1. norsethite barium magnesium carbonate in R-3c, no. 167, lanthanum substitutional on barium (LaBa): DD-RSH-CAM (+/0) level relative to the valence band maximum 6.85 eV, donor ionization energy (+/0) 2.21 eV, acceptor ionization energy (0/-) 6.94 eV, (0/-) level's depth below the conduction band minimum 2.13 eV, (-/2-) level relative to the valence band maximum 7.66 eV, (-/2-) level's depth below the conduction band minimum 1.41 eV
2. SiSe2 in P21/c, Mn on Si's site, site 4e at 0.12 0.06 0.12: r2SCAN+rVV10 with HSE06 band edges PL band width W(300 K) for electron capture by the 0 state 0.36 eV
3. corundum (alumina), fluorine–zirconium defect pair (FO–ZrAl): HSE06 binding energy of the complex for (F_O-Zr_Al)²⁺ from F_O⁺ + Zr_Al⁺ (isolated defects minus complex) -0.50 eV, binding energy of the complex for (F_O-Zr_Al)⁺ from F_O⁺ + Zr_Al⁰ (isolated defects minus complex) 0.19 eV, binding energy of the complex for (F_O-Zr_Al)⁰ from F_O⁺ + Zr_Al⁻ (isolated defects minus complex) 1.08 eV, binding energy of the complex for (F_O-Zr_Al)⁻ from F_O⁻ + Zr_Al⁰ (isolated defects minus complex) 2.09 eV, binding energy of the complex for (F_O-Zr_Al)²⁻ from F_O⁻ + Zr_Al⁻ (isolated defects minus complex) 2.38 eV
4. B2 HfRu(111) slab in Pm-3m, no. 221, Ru-terminated, with Hf beneath: r2SCAN WF 4.12 eV
5. MgMoTeO6 in P21212, O vacancy, site 4c at 0.15 0.28 0.57: r2SCAN+rVV10 with HSE06 band edges (remark: further charges may be stable) number of unpaired electrons in the +2 charge state 0.00, number of unpaired electrons in the +1 charge state 1, number of unpaired electrons in the -2 charge state 0.00
6. IGZO (InGaZnO₄), interstitial iron (Feᵢ) diffusion, ordered crystalline, +3 charge state, unpaired electrons: 5: r2SCAN (remark: this method missed its lab check) migration barrier along [0 1 0] 1.21 eV
7. Ag₂InS₄Sn(010) slab in Pmn2₁, no. 31, terminated by 2 S, with 2 Ag beneath: r2SCAN+rVV10 outward relaxation of surface S atoms relative to the slab center 0.10 Å
8. 2H-copper scandium oxide, zirconium substitutional on scandium (ZrSc): r2SCAN with HSE06 band edges (+/-) level relative to the valence band maximum 2.48 eV, (+/-) level's depth below the conduction band minimum 1.19 eV